With scalar-relativistic r2SCAN, we obtain for a neutral Ag atom interacting with a neutral Bi atom in vacuum (Bi → Ag (at rest), vs. E_lab, classical scattering on the repulsive part of V(r), lowest state found) (remark: not checked against measurements) a nuclear stopping cross section (at 294 eV) of 770 eV Å², a nuclear stopping cross section (at 881 eV) of 1530 eV Å², a nuclear stopping cross section (at 2937 eV) of 2940 eV Å² and a nuclear stopping cross section (at 8812 eV) of 4960 eV Å².